Computed values

Compound	Space group	Case	Method	Remark	Top optical phonon [cm-1]
lutetium orthotantalate (LuTaO4)	I-4m2	-	GGA-PBEsol	without LO-TO splitting	701
RbK5P2	P3m1	+1.5% biaxial strain in the (0001) plane	DFT-LDA	without LO-TO splitting	180
Ge2BiGaTe5	Cm	-	MACE-MPA-0 (machine-learned potential)	without LO-TO splitting	169
Ca2AgO6I	R3	+4.5% uniaxial strain parallel to [1-100]	GGA-PBEsol	without LO-TO splitting	654
Ga3AlAsSb3	P3m1	-	HSE12s	without LO-TO splitting	337
YVOSe2	C2/m	at 10 GPa	r²SCAN	without LO-TO splitting	544
Ca3In2O6	I4/mmm	-	GGA-PBEsol	without LO-TO splitting	679
Pd2AuAgSn	P3m1	-	MACE-MPA-0 (machine-learned potential)	without LO-TO splitting	172
Ca4SbTe2Cl	I4/mmm	-	r²SCAN	without LO-TO splitting	189
Al3PAsSb	Cm	+4.5% shear strain between [010] and [001]	PET-OMat-S+D3(BJ) (machine-learned potential)	without LO-TO splitting	423
ZnAu2Sn	Pm	-	GGA-PBEsol	without LO-TO splitting	165
PdNiSn4	R-3m	on the lattice of CoNiSn4	HSE	without LO-TO splitting	207